| formula | symmetry | theory | remark | formation energy [eV per atom] |
|---|---|---|---|---|
| AgCu | P4/nmm | vdW-DF-C09 | doubtful: it includes the strain energy of another functional's geometry | 0.0 |
| trigonal Ca<sub>2</sub>Cu<sub>4</sub>SiGe | P-3m1 | PBEsol | - | -0.3 |
| HfZrN2 | P321 | PBEsol | - | -1.6 |
| tetragonal CoPtCu<sub>2</sub> | I4/mmm | MS-B86bl | doubtful: it includes the strain energy of another functional's geometry | 0.0 |
| TaMoWReSe8 | Pmm2 | MS-B86bl | doubtful: it includes the strain energy of another functional's geometry | -0.5 |
| Mg3Zn4Cd2Se9 | Cm | PBEsol | - | -0.8 |
| orthorhombic BaPtZn<sub>3</sub> | Cmc2<sub>1</sub> | HSE06 | doubtful: it includes the strain energy of another functional's geometry | -0.4 |
| tetragonal Ir<sub>2</sub>Rh<sub>2</sub>Zn<sub>2</sub>AlIn | P-42m | HSE06 | - | -0.6 |